Simulation summary

Ir2InBi2 [P63/mmc, hexagonal] by r2SCAN meta-GGA => compression modulus 114 GPa